- Au7Cu [#139]: DFT (PBEsol) lowest optical phonon frequency at Γ (imaginary shown as negative) 56.14 1/cm
- Mg2SnTe4 [#121]: DFT (PBEsol) lowest optical phonon frequency at Γ (imaginary shown as negative) 46.23 1/cm
- Sr2PtAuIn12 [#139]: HSE06 hybrid DFT lowest optical phonon frequency at Γ (imaginary shown as negative) 34.82 1/cm
- Nb2TaMo [Fm-3m]: r2SCAN meta-GGA lowest optical phonon frequency at Γ (imaginary shown as negative) 166.7 1/cm